Within r2SCAN, a substitutional Pb impurity at the Si site in zircon-type ZrSiO4 (remark: this charge state isn't settled) is found to have a distance from the Pb atom to its nearest neighbour, O (charge -1) of 2.05 Å, a displacement of the Pb atom from the lattice site (charge -1) of 0.61 Å, a distance from the Pb atom to its nearest neighbour, O (charge -2) of 2.18 Å and a displacement of the Pb atom from the lattice site (charge -2) of 0.76 Å.